Within r²SCAN+rVV10 with HSE06 band edges, the Ar(110)/trigonal GeO2(10-10) interface is found to have a conduction-band offset (film minus the substrate) of 3.36 eV.